First-principles data

At the r2SCAN meta-GGA level, Bi12WMo3Te2O36 (P1) shows a computed band gap Eg of 2.26 eV.